Simulation summary

According to r2SCAN on r2SCAN+rVV10 geometries, a free-standing (001) film of 3 cation layers cut from polar orthorhombic (Pca21) ZrO2 (polar axis c, with 1 × (OH⁻ added on the positive face and H⁺ added on the negative face) per 27 Å² cell) (remark: not checked against measurements; sensitive to the arrangement of H) has a difference in vacuum energy level, positively poled face minus negatively poled face of -0.25 eV.
According to ωB97M-V//ωB97X-D3(BJ), gaseous SbHF⁻ (anion of: fluorohydridoantimony) has a spin multiplicity of the ground state of 1.
At the ωB97M-V//ωB97X-D3(BJ) level, the electron-attachment-induced fragmentation of vapor-phase TiOCl into TiCl⁻ and neutral O (remark: not checked against measurements) shows a thermochemical reaction threshold ΔE(0 K) of 5.71 eV.
According to CCSD(T)//PBE0-D3(BJ), the gas-phase reaction AlCl2(NH2) → AlCl2 + NH2 (remark: not checked against measurements) has a bond dissociation energy at 298 K (as an enthalpy) of 448.4 kJ mol⁻¹.
At the RPBE//rev-vdW-DF2 level, Hf(NH)Br2* → HfNBr2* + H* on Hf/N-terminated HfN(100) (remark: this method puts whole depositions too far uphill; the program warned about an electronic state) shows a reaction energy for separately adsorbed reactants and products of -0.08 eV.
At the ωB97M-V//r2SCAN+rVV10 level, the reaction Mo(CO)6 → Mo(CO)5* + CO at a full inhibitor layer of CF3COOH (bound by CF3COOH + OH* → C2O2F3* + H2O; 3.4 per nm²) on amorphous SiO2 with 4.1 OH per nm² (1.45 nm² cell) (remark: not checked against measurements; one patch of a glass that a learned potential made; the slab has a lower form) shows a ΔE_rxn (separated reactants → adsorbed products) of 0.64 eV and a reaction energy from the separated reactants to the separated products of 0.81 eV.
At the HSE06 level, a Ga vacancy near the interface of Al2O3 on GaN(0001) (GaN side of interface 2, the N-face (000-1) of GaN facing Al2O3, 4.2 Å in, 4 N neighbours) (remark: one site in one model; a metastable level; the defect moves or rebonds away from this site; includes a wider rearrangement of the stack; not converged with the cell's size; a broken-symmetry spin state; this method missed its lab check; includes rebonding) shows a vertical transition level relative to the valence band maximum of GaN, q = +2 → +1 of 2.97 eV, an E_rel (q: +2 → +1, after the vertical transition) of 1.79 eV and a mass-weighted displacement ΔQ between charge states +2 and +1 of 12.6 amu^½ Å.
According to PBE0-D3(BJ)//ωB97X-D3(BJ), the gas-phase dissociation InMe2(hfac) → InMe2 + hfac (hfac: hexafluoroacetylacetonato) (remark: not checked against measurements) has a BDE(0 K) of 4.34 eV.
According to BEEF-vdW on rev-vdW-DF2 geometries, an ordered monolayer of the phosphonic acid C4H11O3P (R-PO(OH)2 → RPO3* + H2, R = butyl) on clean W(110) single-crystal surface (surface density 4.72 molecules per nm², 1 in each cell) (remark: not checked against measurements) has a grafting energy per molecule from the vapour onto the ungrafted surface (favourable when negative) of -3.15 eV and a Φ_bare of 5.07 eV.
According to TASK on r2SCAN geometries, 4H-SiC (P63mc) with a substitutional Al concentration of 3.0×10²¹/cm³ (6.25% of Si lattice sites) (periodically repeated neutral dopants, h site coordinated by 4 C, r2SCAN lattice constants of the pristine host, site symmetry 3m, no SOC) (remark: not checked against measurements; another form is close in energy, and other methods may prefer it) has an energy shift on doping of the lowest component of the split conduction band minimum of 0.096 eV, a fraction of conduction-band-edge spectral weight in the lowest of the split levels of 85 %, a change in energy on doping of the second-lowest level arising from the conduction band edge splitting of 0.391 eV and a Bloch spectral weight of the next-to-lowest level of the split CB edge of 10 %.
At the HSE06 level, Fe in an interstitial position in alpha-alumina (charge +1, spin 3/2, about Ci symmetry, nucleus: Fe with 6 O at 2.06 to 2.08 Å and 2 Al at 2.19 Å, part of the defect and with the most spin) shows an integrated spin magnetization in the atom's Voronoi volume of 2.779 electrons, a l = 0 projected spin population in the atom's PAW sphere of 0.007 electrons, a N_p↑ − N_p↓ in the atom's PAW sphere of 0.011 electrons and a N_d↑ − N_d↓ in the atom's PAW sphere of 2.758 electrons.
According to r2SCAN-D4//ωB97X-D3(BJ), gaseous BeBr (name: beryllium monobromide) (remark: not checked against measurements) has a vertical ionization energy of 8.71 eV, an adiabatic IE of 8.62 eV, an electron affinity (vertical) of 0.91 eV, an adiabatic electron affinity (EA_a) of 1.04 eV and a vertical detachment energy (VDE) of the anion of 1.23 eV.